Calculated properties

formula, symmetry, theory, remark, alloy formation enthalpy from the Pmc21 parent compounds MgZnO2 and CdZnO2 [meV/atom]
MgCdZn2O4, "Pm, No. 6", MS2, doubtful: it includes the strain energy of another functional's geometry, 16.00